At the PBEsol level, NiB (Cmcm) (+3% biaxial strain in the (001) plane) shows a longest distance from Ni to its first shell of neighbours of 2.202 Å and a strain normal to the (001) plane of -2.788 %.